Calculated properties

TiPd2Cu (I4/mmm); optB88-vdW; DOS within ~0.2 eV of EF: 0.520 states/eV per atom; mean carrier speed at the Fermi energy: 3.893 10⁵ m/s
Cs3SO4F (P-43m, #215); DSH; calculated Eg^dir: 9.009 eV
SnHgS2 (P-3m1, #164); TASK; hole conductivity effective mass (directional harmonic mean): 0.657 m₀
wurtzite ZnO (P63mc); optB88-vdW; lowest q = 0 optical phonon frequency ν_opt (minus sign if imaginary): 92.54 cm^-1